Computed values

formula, symmetry, system, functional, mean density of states in a window of roughly ±0.4 eV centred on EF [states/eV per atom], spin polarization near EF [%], net μ_spin per cell [μB], maximum site-projected spin moment [μB]
Sr3Cu2Fe2As4 (strontium copper iron arsenide), No. 164, "La on the Sr site (next to 6 As and 6 Cu), 1 in 9", HSE06, 0.138, -60.85, 22.95, 3.530